First-principles data

B2 MgAg by r²SCAN → cohesive energy 2.51 eV atom⁻¹
MnSiO3 clinopyroxene by r²SCAN → cohesive energy 5.87 eV atom⁻¹
MnP-type PdGe, at the r²SCAN equilibrium geometry by RPA → cohesive energy 4.15 eV atom⁻¹
TaCl3 (No. 12) by r2SCAN+rVV10 → cohesive energy 4.57 eV atom⁻¹
columbite-type NiNb2O6 by r2SCAN+rVV10 → cohesive energy 6.55 eV atom⁻¹
full-Heusler Ru2TiSn by r2SCAN+rVV10 → cohesive energy 6.11 eV atom⁻¹
brannerite-type MgV2O6 by r2SCAN+rVV10 → cohesive energy 5.90 eV atom⁻¹
rock-salt NaH, at the r²SCAN equilibrium geometry by diffusion Monte Carlo → cohesive energy 2.03 eV atom⁻¹; vs expt.: cohesive energy 1.98 eV per atom
cubic Ag3PO4 by r²SCAN → cohesive energy 4.14 eV atom⁻¹
Fe2MnGa (Fm-3m) by r2SCAN+rVV10 → cohesive energy 4.15 eV atom⁻¹
Sr2ZnSn2OS6 (No. 113) by r2SCAN+rVV10 → cohesive energy 4.24 eV atom⁻¹
K4Ge(P2S6)2 (C2/c) by r2SCAN+rVV10 → cohesive energy 3.60 eV atom⁻¹
inverse spinel MgIn2S4 (No. 74) by r²SCAN → cohesive energy 3.66 eV atom⁻¹
CdSiP2 (I-42d) by r²SCAN → cohesive energy 3.42 eV atom⁻¹
tetragonal WSi2 by r2SCAN+rVV10 → cohesive energy 6.34 eV atom⁻¹
LaNiC2 (No. 38) by r²SCAN → cohesive energy 6.30 eV atom⁻¹
Ba4Ru3O10 (No. 64) by r²SCAN → cohesive energy 5.43 eV atom⁻¹
chalcopyrite AgAlSe2 by r2SCAN+rVV10 → cohesive energy 3.79 eV atom⁻¹
rock-salt YSb (Fm-3m) by r²SCAN → cohesive energy 4.73 eV atom⁻¹; vs expt.: cohesive energy 911 kJ/mol (heats of formation)
YCu2 (No. 74) by r2SCAN+rVV10 → cohesive energy 4.44 eV atom⁻¹
Mo5Ge3 (No. 193) by r2SCAN+rVV10 → cohesive energy 5.29 eV atom⁻¹
LiOH (No. 129), after r2SCAN+rVV10 structural relaxation by diffusion Monte Carlo → cohesive energy 3.95 eV atom⁻¹; vs expt.: cohesive energy 263.68 kcal/mol (single crystal, 0 K)
perovskite YTiO3 (No. 62) by r2SCAN+rVV10 → cohesive energy 7.16 eV atom⁻¹
rhombohedral TiF3 (R-3c) by r2SCAN+rVV10 → cohesive energy 5.56 eV atom⁻¹; vs expt.: cohesive energy 5.36 eV per atom (heats of formation)
CeSn3 (Pm-3m) by r2SCAN+rVV10 → cohesive energy 4.26 eV atom⁻¹
orthorhombic CaTa2O6 by r²SCAN → cohesive energy 7.18 eV atom⁻¹
Co2VGa (Fm-3m) by r²SCAN → cohesive energy 4.54 eV atom⁻¹
LiClO4 (No. 62), at the r²SCAN equilibrium geometry by RPA → cohesive energy 2.62 eV atom⁻¹
K4Nb2S11 (No. 29) by r²SCAN → cohesive energy 3.95 eV atom⁻¹
hcp Cd (No. 194) by r²SCAN → cohesive energy 1.08 eV atom⁻¹; vs expt.: cohesive energy 1.16 eV per atom (hcp, 0 K)
antimonselite (Sb2Se3), after r2SCAN+rVV10 structural relaxation by RPA → cohesive energy 2.79 eV atom⁻¹; vs expt.: cohesive energy 2.82 eV per atom (heats of formation)
α′-NaV2O5 by r2SCAN+rVV10 → cohesive energy 5.76 eV atom⁻¹